[vdW-DF3-opt1] VB3 [C2/m], Vac_V^0, 24 atoms per supercell: density of states within about 0.4 eV of the Fermi level = 0.238 states/eV per atom